DFT results

La3Rh2Pt7 (space group C2/m), neutral Pt vacancy (7-fold site), 36-atom cell / DFT-PBEsol / DOS near EF (about ±0.4 eV) 0.769 states/eV per atom
yttrium niobium oxide YNb2O6 (space group C2/m) / DFT-PBEsol / Debye characteristic temperature from elastic data 439.4 K